{"compound": "ordered GaP0.875Sb0.125", "space_group": "Cm", "method": "WC", "conduction-band effective mass [m_0]": 0.08}